Simulation summary

F on O's site next to Ge on Ga's site in beta-Ga2O3 (space group C2/m) (charge 0, on the O site with 3 Ga at 1.84 to 1.94 Å and the Ga site with 4 O at 1.84 to 1.87 Å, atom: F with 2 Ga at 1.84 to 1.93 Å and 1 O at 2.38 Å, part of the defect) was studied in HSE06 ΔSCF on r2SCAN geometries (remark: such values missed their lab check, which had only other elements), where its F 1s BE shift referenced to the fluorine-on-oxygen defect with charge +1 equals -1.35 eV.
Within r2SCAN ΔSCF on r2SCAN+rVV10 geometries, an F atom (in F3W; bonded to W, and to Si of the surface) of the adsorbed product of the step WF5* → WF4* + F* (earlier: WF6 dissociates at its bond to F) on pristine (0001) facet of β-phase Si3N4 (adsorbate coverage of 0.67 per nm²) (remark: not checked against measurements; the surface is metastable, as it has a lower form; the product may have lower forms) is found to have a F 1s binding energy minus that of F bonded to W in gaseous WF6 of -1.19 eV, an initial-state term of ΔE_B(F 1s) relative to F attached to W in WF6 gas of -0.32 eV and a F 1s core-level shift minus its initial-state part, relative to F bonded to W in gas-phase WF6 of -0.87 eV.
An F atom (bonded to Si of the surface; one of 2 alike) of reacted F2 (split into 2 × F (on Si)) on clean Si0.5Ge0.5(100)-p(2×2) with buckled dimers (adsorbate coverage of 0.82 per nm²) was studied in PBEsol ΔSCF on r2SCAN+rVV10 geometries (remark: not checked against measurements; one random arrangement of the alloy; other products may be lower), where its F 1s binding energy shift relative to F bonded to F in gas-phase F2 equals -6.81 eV.
Within r2SCAN ΔSCF on r2SCAN+rVV10 geometries, an F atom (bonded to Ta, and to Hf of the surface; F-Ta 2.11 Å, F-surface Hf 2.18 Å) of intact adsorbed TaF5 on a-HfO2 (6.7 OH/nm²) (adsorbate coverage of 0.84 per nm²) (remark: not checked against measurements; one small patch, and a learned potential made the glass) is found to have a F 1s chemical shift referenced to gas-phase TaF5, mean of 5 F bonded to Ta of -3.33 eV, an initial-state term of the F 1s core-level binding-energy shift relative to F with an Ta neighbour in gaseous TaF5, averaged over 5 such atoms of -1.99 eV and a final-state (screening) contribution to the F 1s binding-energy shift relative to F bonded to Ta in gaseous TaF5, averaged over 5 such atoms of -1.34 eV.
An F atom (bonded to P of the surface; one of 2 alike) of reacted NF3 (split into N (on In and P), 2 × F (on P) and F (on In)) on bare InP(110) (coverage 0.68 per nm²) was studied in HSE06 ΔSCF on r2SCAN+rVV10 geometries (remark: not checked against measurements; other products may be lower), where its F 1s binding energy minus that of F bonded to N in gaseous NF3 equals -3.99 eV.
Within PBEsol ΔSCF on r2SCAN+rVV10 geometries, an F atom (in F5W; bonded to W, and to Co of the surface; F-W 2.01 Å, F-surface Co 2.09 Å; one of 2 alike) of the adsorbed product of the step WF6 → WF5* + F* on clean Co(0001) (adsorbate coverage of 1.19 per nm²) (remark: not checked against measurements; the product may have lower forms) is found to have a F 1s BE shift (after adding the work function of the surface without adsorbates, reference: F attached to W in WF6 vapor) of -4.29 eV.
Within RPBE ΔSCF on r2SCAN+rVV10 geometries, an F atom (bonded to 2 Cu of the surface; F-surface Cu 2.05 to 2.10 Å; one of 2 alike) of reacted SF6 (split into F3S (with no bond to the surface) and 3 × F (on Cu)) on clean Cu(100) (adsorbate coverage of 0.99 per nm²) (remark: not checked against measurements; other products may be lower) is found to have a F 1s BE shift (after adding the work function of the surface without adsorbates, reference: F attached to S in SF6 vapor) of -6.66 eV.
Within HSE06 ΔSCF on r2SCAN+rVV10 geometries, an F atom (bonded to Zn of the surface; accepting 2 H bonds from O) of reacted NF3 (split into NO (with O from the slab, on O) and 3 × F (on Zn)) on hydroxylated wz-ZnO(0001) (5.6 μ-OH nm⁻²) (adsorbate coverage of 0.92 per nm²) (remark: not checked against measurements; the slab has an unscreened polarization field; other products may be lower) is found to have a F 1s binding energy minus that of F bonded to N in gaseous NF3 of -7.33 eV.
An F atom (bonded to 3 Mg of the surface; accepting an H bond from O) of reacted CF2 (split into CHFO (with OH from the slab, with no bond to the surface) and F (on Mg)) on hydroxylated MgO(111), with 13.1 bridging OH per nm² (coverage 1.09 per nm²) was studied in r2SCAN ΔSCF on r2SCAN+rVV10 geometries (remark: not checked against measurements; other products may be lower), where its F 1s binding energy minus that of F bonded to C in gaseous CF2 equals -6.75 eV, its initial-state term of ΔE_B(F 1s) relative to F attached to C in CF2 gas equals -5.06 eV and its F 1s core-level shift minus its initial-state part, relative to F bonded to C in gas-phase CF2 equals -1.69 eV.
Within r2SCAN ΔSCF, F on C's site next to Ti on Si's site in 4H-SiC (space group P63mc) (4H polytype, charge +1, on the C site with 4 Si at 1.88 to 1.90 Å and the Si site with 4 C at 1.88 to 1.89 Å, atom: F with 2 Si at 1.85 Å and 1 Ti at 2.14 Å, part of the defect) (remark: such values missed their lab check, which had only other elements) is found to have a F 1s BE shift referenced to the fluorine-on-carbon defect with charge +1 of 0.45 eV, an initial-state contribution to the F 1s core-level shift relative to substitutional F on the C site in charge state +1 of 0.53 eV and a F 1s XPS shift due to final-state effects (referenced to fluorine substituting for carbon in the +1 charge state) of -0.08 eV.
Within HSE06 ΔSCF on r2SCAN geometries, Va_O–F_O in cubic Sc2O3 (charge +1, atom: F with 4 Sc at 2.18 to 2.30 Å and 5 O at 2.69 to 2.75 Å, part of the defect) (remark: such values missed their lab check, which had only other elements) is found to have a F 1s BE shift referenced to the fluorine-on-oxygen defect with charge +1 of -0.12 eV.
Within PBEsol ΔSCF on r2SCAN+rVV10 geometries, an F atom (in FS; bonded to S) of reacted SF6 (split into FS (on Ta) and 5 × F (on Ta)) on clean Ta(110) (adsorbate coverage of 0.81 per nm²) (remark: not checked against measurements; other products may be lower) is found to have a F 1s BE shift (after adding the work function of the surface without adsorbates, reference: F attached to S in SF6 vapor) of -6.33 eV.